First-principles data

bare m-ZrO₂(1̄11) surface, surface O atom (bonded to 2 Zr, and to Sn of the adsorbate; 0.1 Å above the adsorbate-free surface's top heavy atom) beside intact adsorbed Sn(NMe2)4, areal coverage of 0.75 per square nanometer by r2SCAN on r2SCAN+rVV10 geometries → ground-state q_Bader(O) -1.29 e, final-state Bader charge of O, including the core-hole charge -0.81 e
enol tautomer of hexafluoroacetylacetone adsorbed on the bare In₀.₅Ga₀.₅As(110) surface, intact molecule, surface coverage 0.69 nm^-2 by r2SCAN+rVV10 (remark: the alloy is an ordered stand-in) → minimum C-As distance between adsorbate C and surface As 2.12 Å, minimum O-Ga distance between adsorbate O and surface Ga 1.94 Å, largest Δd(C-C) on adsorption 0.116 Å, largest C-O bond length change upon adsorption 0.090 Å, largest C-F bond length change upon adsorption 0.041 Å
non-crystalline HfSiO₄, reaction Si-O + CH3OH → Si-OCH3 + H-O of one molecule with one Si-O bond, for one 1.6 Å Si–O bond chosen for a low-energy transition state, attacked Si bonded to 4 O, leaving O bonded to 1 Si and 1 Hf with a bond angle of 151° by transition-state theory on r2SCAN+rVV10 (remark: not checked against measurements; a learned potential made the glass; other bonds change too; may be several orders of magnitude too high; the search is unsure in glasses with a metal; includes the molecule's move from another atom, where it may react more easily; the attacked bond doesn't fully break; no tunnelling or back reaction) → log₁₀ k (k in s⁻¹, from the reactant complex, 25 °C) -9.1
ruthenium (P6₃/mmc), ordered Y-for-Ru substitution (1 per 16 Ru sites), P6̄m2 Ru₁₅Y cell, zero net charge, [0001] tensile loading, transverse and shear stresses relaxed by DFT-PBEsol → true tensile stress σ at ε = 15% 31.2 GPa, true tensile stress σ at ε = 17.5% 31.0 GPa, true tensile stress σ at ε = 20% 30.3 GPa
chlorotrimethylsilane on the bare IrO₂(110) surface, intact molecule, surface coverage 0.83 nm^-2 by rev-vdW-DF2 (remark: the same calculation in r2SCAN+rVV10 missed its lab check; the thin slab distorts; at best metastable, as a reacted form is lower in r2SCAN+rVV10) → Ead (negative values indicate attraction to the surface) -1.85 eV
hexagonal lanthana (P3̄m1), La-site C, spin magnetic moments of 3 and 2 μB in charge states +4 and +3, respectively, metastable in charge state +3 by DFT-r2SCAN (remark: it has rearranged away from the named sites; the same atoms are lower as another defect; the spin is unsure; one charge would lose its carrier to a band) → total mass-weighted distortion ΔQ (+4/+3) 2.53 amu^½ Å, maximum atomic displacement between charge states +4 and +3 0.10 Å
bare (111)-oriented rhodium surface, ordered monolayer of the carboxylic acid C8H8O2 (R-COOH → RCOO* + ½ H2, R = benzyl), 2-molecule cell, 4.6 molecules/nm² by BEEF-vdW on rev-vdW-DF2 geometries (remark: not checked against measurements) → monolayer formation energy per molecule from the uncoated substrate and the vapor (negative values favorable) -0.56 eV, Φ_bare 5.36 eV
Ge–Si oxidation by H₂O₂(aq) in SiGe modeled as the GeH(OH)₂-SiH₃ cluster, 3 extra explicit H2O, [etchant] = 1 M, multistep oxidation pathway by ωB97M-V/SMD//B3LYP-D4 (remark: this method missed its lab check; ωB97M-V's barriers for Ge and SiGe are far above those from measured etch rates) → electronic part (gas phase) of the Gibbs activation barrier at 25 °C -38.7 kJ mol⁻¹, solvation contribution to the Gibbs free energy of activation (implicit solvent, 25 °C) 63.4 kJ mol⁻¹, zero-point energy contribution to the Gibbs free energy of activation at 25 °C 0.5 kJ mol⁻¹, thermal correction to ΔH‡ at 25 °C (ZPE not included) -4.0 kJ mol⁻¹
F-terminated α-Al₂O₃(0001) (10.2 F/nm²), ligand transfer F* + TiCl4 → Cl* + TiFCl3, which hands Cl to a top Al atom (originally bonded to 2 O and 2 F), 1.37 nm² slab cell by HSE06-D3(BJ)//r2SCAN+rVV10 (remark: not checked against measurements; the starting site has a lower form) → energy of the deepest minimum found relative to the separated reactants -1.20 eV, reaction energy from the most stable bound state found to the separated products 1.14 eV
N in an interstitial site at the Σ5 (210)[001] symmetric tilt grain boundary of fcc Cu, boundary area 0.14 nm² per nitrogen atom, laterally clamped tension normal to the boundary at 0 K, bicrystal with 30 sites, least width 3.6 Å, boundary spacing 12 Å, clean bicrystal length as gauge length, tension counted positive by DFT-r2SCAN → tensile stress at 0% strain -7.6 GPa, tensile stress at 3% strain -0.7 GPa, tensile stress at 6% strain 5.0 GPa, tensile stress at 9% strain 9.5 GPa, tensile stress at 10.5% strain 11.0 GPa, tensile stress at 11.25% strain 11.7 GPa
α-quartz silica, Si-site Ga neighboring Si-site As, charge-state-specific ground-state geometry by DFT-HSE06 (remark: the supercell may bias an open shell's anisotropy; not checked against measurements) → change in defect formation energy at -1.5% volumetric strain under hydrostatic deformation, charge state +1, Fermi level at the VBM 4 meV, change in defect formation energy at +1.5% volumetric strain under hydrostatic deformation, charge state +1, Fermi level at the VBM 3 meV, E_form(ε_biax = -2%) − E_form(ε_biax = 0), (001) plane, q = +1, EF = EV -30 meV, E_form(ε_biax = +2%) − E_form(ε_biax = 0), (001) plane, q = +1, EF = EV 40 meV, change in defect formation energy at -1% strain under uniaxial stress along [100] for charge state +1, most favorable orientation, Fermi level at the VBM -24 meV, change in defect formation energy at +1% strain under uniaxial stress along [100] for charge state +1, most favorable orientation, Fermi level at the VBM 4 meV
bilayer of WSiGeN4 (N-Si-N-W-N-Ge-N from the bottom) on WSi2N4 in AbBcBbA CaAbAaC stacking, site letters run upward, cations lowercase and anions uppercase, layers constrained to equal in-plane lattice constants by DFT (LDA) (remark: not checked against measurements) → relative energy with respect to AbBcBbA BcCaCcB stacking 0.03 meV per unit cell, van der Waals gap (distance between facing atomic planes) 2.996 Å, electrostatic potential difference (vacuum above minus vacuum below) -692.5 mV, ω_shear (rigid layers) 14.1 cm^-1, wavenumber of the rigid-layer breathing mode 22.7 cm^-1